First-principles data

Q: What does HSE06 give for a neutral Fe-on-V antisite (site 2 of 3) in V6MoFe in P4/mmm (32-atom cell, from the pure elements) (remark: doubtful: it includes the strain energy of another functional's geometry)?
A: The defect formation energy is 0.49 eV.

Q: What does PBEsol give for a neutral Ni interstitial in La4Pt3Ni in Pmm2 (32-atom cell, from the pure elements)?
A: The defect formation energy is 0.42 eV.

Q: What does HSE06 give for a neutral carbon-on-nitrogen antisite defect in Hf2TiC2N in P3m1, trigonal (vs. pure elements, 24 atoms/cell) (remark: doubtful: it includes the strain energy of another functional's geometry)?
A: The defect formation energy is 1.62 eV.

Q: What does HSE06 give for a neutral hydrogen interstitial defect in ordered In1.5Ga0.5NAs in Cm, monoclinic (vs. pure elements, 48 atoms/cell) (remark: doubtful: it includes the strain energy of another functional's geometry)?
A: The defect formation energy is 0.00 eV.

Q: What does r2SCAN give for a neutral strontium vacancy (next to 6 Au, 3 Ga and 3 Mg) in Ga2Au4Mg2Sr3 in P-3m1, trigonal (vs. pure elements, 44 atoms/cell)?
A: The defect formation energy is 2.42 eV.

Task: estimate the r2SCAN result for a neutral Nb vacancy (next to 8 Nb) in Nb3Mo in P4/mmm (32-atom cell, Mo-rich).
Answer: defect formation energy 2.51 eV

Q: What does r²SCAN+rVV10 give for a neutral platinum-on-cobalt antisite defect (next to 6 Co, 4 Cu and 2 Pt) in Cu4PtCo3 in P2/m, monoclinic (vs. pure elements, 32 atoms/cell)?
A: The defect formation energy is -0.50 eV.

Task: estimate the r²SCAN+SOC result for a neutral sulfur vacancy in Pt3Cs2S4 in Fmmm, orthorhombic (vs. pure elements, 36 atoms/cell) (remark: doubtful: it includes the strain energy of another functional's geometry).
Answer: defect formation energy 2.57 eV

Task: estimate the HSE06 result for a neutral aluminum vacancy in AlAu2Hf3 in Fd-3m, cubic (vs. pure elements, 24 atoms/cell) (remark: doubtful: it includes the strain energy of another functional's geometry).
Answer: defect formation energy 2.43 eV

Task: estimate the PBEsol result for a neutral iridium-on-aluminum antisite defect in Al3Au2IrHf3 in P31m, trigonal (vs. pure elements, 27 atoms/cell).
Answer: defect formation energy 0.97 eV

Q: What does PET-OMAD-S+D3(BJ) (machine-learned potential) give for a neutral aluminum-on-gallium antisite defect (site 4 of 5) in AlGa5P2As4 in Pmm2, orthorhombic (vs. pure elements, 24 atoms/cell)?
A: The defect formation energy is -0.22 eV.

Q: What does r²SCAN+D3(BJ)-ATM give for a neutral O interstitial in Ga5AlAs5Sb in Pm (24-atom cell, from the pure elements) (remark: doubtful: it includes the strain energy of another functional's geometry)?
A: The defect formation energy is -1.76 eV.

Task: estimate the PET-MAD-S 1.6 (machine-learned potential) result for a neutral arsenic-on-antimony antisite defect (next to 4 In) in ordered In0.5Al0.5As0.5Sb0.5 in P3m1, trigonal (vs. pure elements, 32 atoms/cell).
Answer: defect formation energy -0.41 eV

Task: estimate the MACE-MPA-0 (machine-learned potential) result for a neutral tungsten vacancy (next to 6 Se) in WTaSSe3 in P3m1, trigonal (vs. pure elements, 36 atoms/cell) (remark: doubtful: it includes the strain energy of another functional's geometry).
Answer: defect formation energy 3.04 eV

Q: What does HSE06 give for a neutral cobalt-on-tin antisite defect in Sn2CoZr6 in P-62m, hexagonal (vs. pure elements, 27 atoms/cell) (remark: doubtful: it includes the strain energy of another functional's geometry)?
A: The defect formation energy is 2.74 eV.

Task: estimate the rVV10 result for a neutral tungsten-on-sulfur antisite defect in W3TaS2Se6 in Pmm2, orthorhombic (vs. pure elements, 24 atoms/cell).
Answer: defect formation energy 4.80 eV

Q: What does LDA give for a neutral manganese vacancy in GaZn5Mn2 in Pbam, orthorhombic (vs. pure elements, 32 atoms/cell) (remark: doubtful: it includes the strain energy of another functional's geometry)?
A: The defect formation energy is 1.20 eV.

Task: estimate the HSE06 result for a neutral Al-on-Sb antisite (site 2 of 3) in Ga6AlAsSb6 in Imm2 (28-atom cell, from the pure elements) (remark: doubtful: it includes the strain energy of another functional's geometry).
Answer: defect formation energy 2.09 eV

Task: estimate the BEEF-vdW result for a neutral phosphorus vacancy in Co4ZrP2 in P42/mnm, tetragonal (vs. pure elements, 28 atoms/cell) (remark: doubtful: it includes the strain energy of another functional's geometry).
Answer: defect formation energy 3.32 eV

Q: What does r²SCAN-L give for a neutral radium-on-calcium antisite defect in PtCaRa2O6 in Fm-3m, cubic (vs. pure elements, 40 atoms/cell) (remark: doubtful: it includes the strain energy of another functional's geometry)?
A: The defect formation energy is 4.30 eV.

Q: What does PET-OMat-S (machine-learned potential) give for a neutral arsenic vacancy (site 4 of 5) in Al2B4PAs5 in Cm, monoclinic (vs. pure elements, 36 atoms/cell)?
A: The defect formation energy is 2.19 eV.

Q: What does PBEsol give for a neutral hydrogen interstitial defect in PdLi2Br6 in P-31m, trigonal (vs. pure elements, 27 atoms/cell) (remark: doubtful: it includes the strain energy of another functional's geometry)?
A: The defect formation energy is 0.30 eV.

Task: estimate the mBEEF result for a neutral Zn-on-Ga antisite (5-fold site) in Sr2Zn4Ga3Ge in C222 (30-atom cell, from the pure elements) (remark: doubtful: it includes the strain energy of another functional's geometry).
Answer: defect formation energy 0.47 eV

Q: What does rev-vdW-DF2 give for a neutral As vacancy (next to 3 W) in WMoAs2Br2 in P3m1 (24-atom cell, from the pure elements)?
A: The defect formation energy is 2.79 eV.

Task: estimate the WC result for a neutral selenium vacancy in Tl2SeCl2Br4 in I4/m, tetragonal (vs. pure elements, 36 atoms/cell) (remark: doubtful: the cell's symmetry or starting geometry may have kept it from a lower structure).
Answer: defect formation energy 3.33 eV

Q: What does r2SCAN give for a neutral indium vacancy (4-fold site) in In2PdIrBa in P4/nmm, tetragonal (vs. pure elements, 30 atoms/cell)?
A: The defect formation energy is 2.53 eV.

Q: What does HSE06 give for a neutral niobium-on-aluminum antisite defect in AlRu4Nb3 in P4/mmm, tetragonal (vs. pure elements, 32 atoms/cell) (remark: doubtful: it includes the strain energy of another functional's geometry)?
A: The defect formation energy is 1.58 eV.

Q: What does MS0 give for a neutral iridium vacancy (next to 10 Ir and 2 Nb) in Ir8Nb in I4/mmm, tetragonal (Nb-rich limit, 27-atom supercell) (remark: doubtful: it includes the strain energy of another functional's geometry)?
A: The defect formation energy is 2.34 eV.

Task: estimate the PET-OMAD-S (machine-learned potential) result for a neutral platinum vacancy in PtIrGe2 in P21/m, monoclinic (vs. pure elements, 32 atoms/cell).
Answer: defect formation energy 1.48 eV

Q: What does PBEsol give for a neutral chlorine vacancy in RhKCs2Cl6 in Fm-3m, cubic (vs. pure elements, 40 atoms/cell)?
A: The defect formation energy is 2.40 eV.

Q: What does r2SCAN give for a neutral hydrogen interstitial defect in ordered BaSe0.25Te0.75 in Cmmm, orthorhombic (vs. pure elements, 32 atoms/cell) (remark: doubtful)?
A: The defect formation energy is 1.77 eV.

Q: What does r2SCAN give for a neutral Pb vacancy in BaPbHgO2Br2 in Cm (28-atom cell, from the pure elements)?
A: The defect formation energy is 5.11 eV.